hexagonal CoTi3 (P63/mmc); r²SCAN; mean density of states in a window of roughly ±0.2 eV centred on EF: 1.423 states/eV per atom
trigonal Al2Mo3Ta3C4 (P3m1); PBEsol; unit cell dimension a: 3.053 Å; c-axis length: 18.83 Å; crystallographic density Dx: 10.19 g/cm^3; average nearest-neighbor distance: 2.251 Å
ZrGa2Ge (P4/mmm); HSE06; V/N: 17.4 Å³/atom
cubic ZnMn3C (Pm-3m), -1.2% biaxial strain in the (110) plane; BLYP; magnetic moment per atom: 1.41 μB per atom [experiment: unstrained ZnMn3C (perovskite, Pm-3m): saturation moment per atom = 0.6 μB]
cubic FeRuTiGe (F-43m); r²SCAN; lowest q = 0 optical phonon frequency ν_opt (minus sign if imaginary): 223.6 1/cm
tetragonal VCu2AgSe4 (P-42m); BLYP; computed band gap: 0.60 eV
monoclinic Bi4SOSe2Cl4 (Cm); r2SCAN+D3(BJ); V/N: 27.1 Å³/atom
monoclinic Zn3Mg3GeO8 (C2/m); DD-RSH-CAM; computed Eg^dir: 5.941 eV